{"compound": "C dangling bond (backed by three Si) with added OH near the interface of SiO2 on the polar faces of 4H-SiC", "system": "interface 2 (SiO₂ on the carbon face, (000-1), of 4H-SiC), 0.9 Å into the 4H-SiC", "method": "DFT-r2SCAN", "remark": "one site in one model; shallow levels aren't counted; a lower structure may be missing", "charge state stable throughout the bandgap of 4H-SiC [e]": 0.00}